DFT results

Crystal	System	Theory	Remark	Segregation energy from a substitutional site in bulk Ru (negative if bound) [eV]
Co at the Σ13 (31-40)[0001] symmetric tilt grain boundary in hcp Ru	substituting on the most open Ru site, one solute atom per 0.83 nm²	r2SCAN	this method missed its lab check	-0.10